Simulation summary

Compound & Space group & Case & Method & Remark & Surface energy γ [J m-2] \\
\hline
Li3InGa & R3m & (11-20) surface, 4.5 Å film & PET-OMAD-S (machine-learned potential) & - & 0.6 \\
PtPd & C2/m & (100) surface, 9.1 Å film & PBE & - & 1.4 \\
cubic CuAl$_{3}$ & Pm-3m, #221 & (111) facet, 9.0 Å thick film & SevenNet-0 (machine-learned potential) & - & 0.5 \\
rocksalt scandium monosulfide & Fm-3m, #225 & (001) facet, 7.7 Å thick film & SevenNet-0 (machine-learned potential) & - & 0.5 \\
Mn2RuPtP2 & Pmn21 & (100) surface, 3.6 Å film & PET-OMat-S (machine-learned potential) & - & 1.5 \\
cubic Ag2O & Pn-3m & (111) surface, 11.1 Å film & PBE+D3(BJ) & - & 0.8 \\
rhombohedral ordered Sc$_{0.5}$Al$_{0.5}$N & R-3m, #166 & (11-20) facet, 7.6 Å thick film & PBE & - & 2.6 \\
orthorhombic ordered Zr$_{0.5}$Ti$_{0.5}$Si$_{2}$ & Amm2, #38 & (010) facet, 5.4 Å thick film & optB88-vdW & doubtful: it includes the strain energy of another functional's geometry & 2.1 \\